## MoSi2-type Al₂Os, temperature: 300
DFT-r2SCAN results
lattice thermal conductivity along [001] at 300 K obtained by solving the BTE with r2SCAN force constants: 22.76 W m⁻¹ K⁻¹